Calculated properties

* Li2SrSb2 (space group P4/nmm, tetragonal): r2SCAN+rVV10 heat of formation -0.87 eV per atom
* AgInS2 (space group P42/m, tetragonal): DFT (PBE) heat of formation -0.37 eV per atom
* Li2CoGeO4 (space group Pmn21, orthorhombic): r2SCAN+U heat of formation -1.99 eV per atom
* CoVSe2 (space group P-4m2, tetragonal): r2SCAN meta-GGA heat of formation -0.60 eV per atom